r2SCAN gives the (11-22) face of C14 Ir2Mg a γ_surf of 2.04 J/m2.
r²SCAN+rVV10 gives the (10-14) face of In3Se in R-3m, no. 166 a γ_surf of 0.42 J/m2.
r2SCAN gives the (10-1) surface of Zn2GeSiN4 in P21 (remark: may be polar) a γ_surf of 2.09 J/m2.
r2SCAN gives the (551) face of Cs2GeF6 in Fm-3m, no. 225 a γ_surf of 0.17 J/m2.
r2SCAN gives the (110) face of GaAgTeSe in I212121, no. 24 a γ_surf of 0.30 J/m2.
r2SCAN predicts that LaHf3N4 in P63/mmc has a modulus of rigidity (G) of 146 GPa and an E-modulus of 358 GPa.
r²SCAN+rVV10 gives CdLi2GeS4 in Pmn21, no. 31 a m*_DOS,e of 0.30 m₀, a m*_DOS,h of 2.05 m₀, a smallest vertical gap to the next band up among states near the conduction band edge of 0.42 eV, an electron effective mass in the lightest direction of 0.21 m₀, a m*e along the heaviest axis of 0.38 m₀ and a splitting between the spin-up and spin-down conduction band minima of 0.00 eV.
Boltzmann equation in r²SCAN+U gives MnSiO3 in P21/c, no. 14 a coherence fraction κC/κL at room temperature (r2SCAN+U, BTE) of 18.00 % and a mean phonon Γ/ω (r2SCAN+U, 300 K) of 2.4 %.
r2SCAN predicts that AlNb8C4 in C2/m, no. 12 has a magnetic moment per atom of 0.00 Bohr magnetons per atom.
r²SCAN+rVV10 predicts that GaCd2AgTe4 in Cm, no. 8 has a crystal density of 5.85 g/cc, an energy above the lowest-energy combination of other phases of 43 meV/atom and an E_coh per atom of 2.73 eV atom⁻¹.
r²SCANh predicts that ZrSnB2O6 in R-3, no. 148 has a computed direct band gap of 4.54 eV, a computed band-gap energy (incl. SOC) of 4.43 eV, a crystal density of 4.50 g/cc and an energy above the lowest-energy combination of other phases of 95 meV/atom.
an independent-particle absorption spectrum (r²SCAN, shifted to HSE06's gap) predicts that hexagonal GaYO3 in P63cm, no. 185 has a computed absorption onset offset E_onset − Eg of 0.24 eV, a birefringence at 589 nm of 0.008 and an index of refraction at 589 nm of 1.94.
derived from displacements and Berry phases for the dielectric response (r²SCAN+U) gives MnNiP2O7 in C2, no. 5 an average polar-mode frequency ⟨ω⟩ of 124 cm^-1.
r2SCAN gives the (12-32) face of Zn2IrSc3 in P-3m1, no. 164 an E_vac − EF of 3.55 eV.
r²SCAN with the coupling to phonons predicts that Pd5HoAs in P4/mmm, no. 123 has a γ (r2SCAN, with SOC correction if any) of 5.16 mJ/(mol K²).
r2SCAN gives LaSr2Si4 in Immm, no. 71 a crystal density of 4.09 g/cc, an energy above the lowest-energy combination of other phases of 21 meV/atom, an E_coh per atom of 4.34 eV atom⁻¹ and a N(EF) of 0.48 per eV per atom.